Calculated properties

compound, space group, system, theory, remark, substitution energy E_sub [eV]
Ga3Se2S, "P3m1, No. 156", "point defect P_Se (site 4 of 4), site fraction 1/12", r2SCAN+rVV10, -, 1.7
SrPt2ZnIn, "I-4m2, No. 119", "point defect Hg_Zn, site fraction 1/5", vdW-DF3-opt1, doubtful: it includes the strain energy of another functional's geometry, 0.4
hexagonal FeGe, P6/mmm, "Rh substituting for Ge (site 2 of 2), 1 in 18", PBEsol, -, 1.0
ScSbSe2Te, -, "point defect S_Te (next to 3 Sb) in a sheet, site fraction 1/6", PET-MAD-S 1.6 (machine-learned potential), -, -0.2
TaCoSi, "Pnma, No. 62", "point defect Ge_Si, site fraction 1/8", r2SCAN, -, 0.9
LiNbO3-type ZnGeO3, "R3c, No. 161", "point defect Mn_Zn, site fraction 1/8", SOGGA, doubtful: it includes the strain energy of another functional's geometry, 0.5
ScFeSi, P4/nmm, "Cu substituting for Fe, 1 in 8", SevenNet-0 (machine-learned potential), -, 0.5
TiNbMoGa, "P4mm, No. 99", "point defect Ge_Ga, site fraction 1/8", PBEsol, -, -0.2